## amorphous InGaZnO4 with 6.9 OH per nm², band of the antisymmetric deformation of CH3 bonded to Sn (6 modes per cell) at the reacting site before the step O-SnMe3* + H2O → O-SnMe2(OH)* + CH4 (earlier: SnMe4 binds at O-H and loses Me as CH4), 1.2 nm² cell
r2SCAN+rVV10 results
remark: such values missed their lab check in r2SCAN+rVV10; one small patch, and a learned potential made the glass
intensity-weighted centroid of the harmonic frequencies: 1439 1/cm
harmonic band position after H → D exchange: 1040 1/cm